{"formula": "SrAu2Ga", "sg": "R-3m", "xc": "DFT (r2SCAN)", "remark": "without LO-TO splitting", "highest-frequency Γ mode without LO–TO splitting [cm⁻¹]": 164}
{"formula": "K2NiF2Br2", "sg": "C2/m", "xc": "PBEsol+U", "remark": "doubtful", "harmonic mean of the directional hole effective masses [m₀]": 1.377}
{"formula": "MnCo2Sn", "sg": "Fm-3m", "case": "-1.5% biaxial strain in the (001) plane", "measured": "unstrained MnCo2Sn (Fm-3m): saturation moment per atom = 1.27 μB", "xc": "DFT-PBEsol", "total magnetic moment per atom [Bohr magnetons per atom]": 1.25}
{"formula": "Ni6InSb", "sg": "P-6m2", "case": "on the lattice of Pd6InSb", "xc": "DFT (r2SCAN)", "DOS near E_F (about ±0.2 eV) [states/eV per atom]": 1.198}
{"formula": "MoRu2Al", "sg": "P4/mmm", "xc": "DFT (LDA)", "average volume per atom [Å³ per atom]": 13.5}
{"formula": "Mg2Pt3As", "sg": "R-3m", "xc": "rev-vdW-DF2", "heat of formation [eV per atom]": -0.58}
{"formula": "LiLaSTe", "sg": "P3m1", "xc": "HISS", "θ_D from elastic constants [K]": 214.2}
{"formula": "PbCd3Se3S", "sg": "Cm", "xc": "DFT (r2SCAN)", "effective mass of electrons [m₀]": 0.69}
{"formula": "Cd2ZnSe3", "sg": "Cm", "xc": "hybrid DFT (HSE06)", "average volume per atom [Å³ per atom]": 27.0}
{"formula": "GaAl2As3", "sg": "I-4m2", "xc": "DFT-PBEsol", "remark": "without LO-TO splitting", "highest-frequency Γ mode without LO–TO splitting [cm⁻¹]": 383}
{"formula": "HgBe3S2Se2", "sg": "Pmm2", "case": "+1.6% biaxial strain in the (001) plane", "xc": "evGW0@r2SCAN", "calculated bandgap [eV]": 2.85}
{"formula": "Ga2Se3S2", "sg": "Cm", "xc": "r2SCAN+D3(BJ)", "average volume per atom [Å³ per atom]": 23.5}